Calculated properties

We ran r2SCAN meta-GGA on hexagonal La2Pd3Zn6 (P-62m) and found that its free-carrier plasma energy without interband screening is 4.38 eV, its smallest principal Drude plasma energy ħω_p is 3.93 eV, its lowest plasmon frequency is 11.66 eV, its −Re(ε)/Im(ε) at a wavelength of 633 nm is 0.65, its solar absorptance of an opaque sample is 32 % and its luminous transmittance of a 10 nm thick film is 26 %.
We ran r2SCAN meta-GGA on monoclinic La6C2NSe3 (C2/m) and found that its free-carrier plasma energy without interband screening is 2.73 eV, its smallest principal Drude plasma energy ħω_p is 2.55 eV, its lowest plasmon frequency is 0.88 eV, its spectral width of the transmission window above the plasmon is 0.13 eV, its solar absorptance of an opaque sample is 71 % and its luminous transmittance of a 10 nm thick film is 65 %.
When BaPdPtSn2 (P4/nmm) is calculated with r2SCAN meta-GGA, the free-carrier plasma energy without interband screening is 4.06 eV, the smallest principal Drude plasma energy ħω_p is 2.92 eV, the lowest plasmon frequency is 11.37 eV, the −Re(ε)/Im(ε) at a wavelength of 633 nm is 0.85, the solar absorptance of an opaque sample is 38 % and the luminous transmittance of a 10 nm thick film is 41 %.
We ran r2SCAN+rVV10 on monoclinic Y2RhBi (P21/m) and found that its free-carrier plasma energy without interband screening is 1.98 eV, its smallest principal Drude plasma energy ħω_p is 1.15 eV, its lowest plasmon frequency is 13.54 eV, its solar absorptance of an opaque sample is 50 %, its luminous transmittance of a 10 nm thick film is 28 % and its bandwidth of hyperbolic dispersion is 0.00 eV.